Simulation summary

Within optB88-vdW//rev-vdW-DF2, the reaction Ru(CH2CHCH2)2(cod)* → Ru(CH2CHCH2)(cod)* + CH2CHCH2* on Ru(0001) precovered with 7.5 CO per nm² (1.59 nm² cell, cod: 1,5-cyclooctadiene) (remark: the same calculation in rev-vdW-DF2 missed its lab check on clean surfaces' barriers; the barrier may be too high, as the path starts above the reactants' lowest state; the saddle has no imaginary mode on a rigid slab; a lower path may have been missed; the saddle is mainly another motion than the bond's breaking) is found to have a forward barrier Ea,fwd, referenced to the adsorbed reactant of 0.71 eV.
Within r2SCAN-D4/SMD//B3LYP-D4, the wet chemical oxidation of the Ge-Sn bond in GeSn (cluster model GeF3-SnH3) by aqueous H2O2 (multistep oxidation in 1 M etchant with 3 extra explicit solvent waters) (remark: this method missed its lab check; no saddle was found, so a constrained structure stands in for it) is found to have a G(TS1) − G(separated reactants) for Ge–O formation at 25 °C of 29.6 kJ mol⁻¹.
An O atom (bonded to C and Si, and to Si of the surface; O-C 1.49 Å, O-Si 1.85 Å, O-surface Si 1.75 Å) of intact adsorbed Si(OEt)4 on clean β-Si3N4(0001) surface (0.67 nm⁻² coverage) was studied in r2SCAN ΔSCF on r2SCAN+rVV10 geometries (remark: its lab check passed, but had no case like this; the surface is metastable, as it has a lower form; partly dissociated, with a bond stretched by over 18%), where its O 1s binding energy (referenced to the vacuum level of the adsorbate-free surface, calibrated to one measured line) equals 539.17 eV.
Within LAK ΔSCF on r2SCAN geometries, an O atom (neighbours Zn at 1.92 Å (which has 3 O), Zn at 1.98 Å (4 O), Zn at 1.99 Å (4 O), Zn at 2.04 Å (4 O)) in non-crystalline Ga-Zn oxide of metal composition Ga:Zn = 1:2 (sample 7, generated by quenching, no defect introduced) (remark: not checked against measurements; a learned potential made the glass) is found to have a XPS chemical shift ΔEb of the O 1s level relative to its mean in the defect-free film of 0.34 eV.
Within r2SCAN+rVV10 on rescaled rev-vdW-DF2 geometries, H in place of one Al atom 5.4 Å below the Al-terminated Al3Ti(110) surface (H sits at the side of the vacancy, whose formation is included) (remark: the same calculation in rev-vdW-DF2 missed its lab check on pure metals) is found to have a H-for-Al substitution energy vs. ½ H2(g) and bulk Al of 2.32 eV.
V_O in a-In-Sn-O (In:Sn = 9:1) (mean over sites, Fermi level at the conduction band minimum, against ½O2) was studied in DFT-HSE06 (remark: a learned potential made the glass; not checked against measurements; some of its traps are shallow in r2SCAN, and may ionise in a larger cell; at some sites another trap is over 1 eV lower), where its E_f (q = 0) equals 3.59 eV.
the gas-phase protolysis WOCl4 + CH3C(O)OH → WO(CH3C(O)O)Cl3 + HCl was studied in ωB97M-V//ωB97X-D3(BJ), where its Eckart transmission coefficient for the highest-energy transition state at 100 °C equals 1, its Eckart transmission coefficient for the highest-energy transition state at 200 °C equals 1, its Eckart transmission coefficient for the highest-energy transition state at 300 °C equals 1 and its Eckart transmission coefficient for the highest-energy transition state at 400 °C equals 1.
Within r2SCAN on HSE06 geometries, Mg(B)–C(B) in zinc-blende BN (charge +1, spin 1/2, about Cs symmetry, nucleus: N with 4 B at 1.55 to 1.57 Å, 2.33 Å from the atom with the most spin) (remark: in a test radical the isotropic part was over 25% off the all-electron value) is found to have a ¹⁴N isotropic hyperfine coupling constant of 5.46 MHz and an axial part b of the ¹⁴N hyperfine interaction (A∥ = a_iso + 2b) of 3.67 MHz.